## NiCl2(10-14), reaction Ni(SCH3)2* → Ni vacancy + Ni(SCH3)2(g) at a top Ni atom (originally bonded to 5 Cl), 1.44 nm² cell
RPBE//r2SCAN+rVV10 results
remark: not checked against measurements; another spin state is close in energy; its electronic state is in doubt
etch product desorption energy: 1.47 eV